CuCo7 (No. 12) (uniaxial strain ε = -0.5% along [001]) was studied in DFT-PBEsol, where its density of states N(E) averaged over approximately EF ± 0.2 eV equals 1.085 states/eV per atom, its spin polarisation near the Fermi level equals -71.79 %, its max. atomic spin moment ms equals 1.666 μ_B, its E(ε) − E(0) equals 0.198 meV atom⁻¹ and its applied uniaxial stress (σ > 0 for tension) equals -0.869 GPa.
In experiments on NbN (hexagonal), the formation enthalpy is -56.8 kcal/mol. niobium nitride (NbN) (No. 225) was studied in SCAN (remark: doubtful: it includes the strain energy of another functional's geometry), where its enthalpy of formation equals -1.09 eV/atom.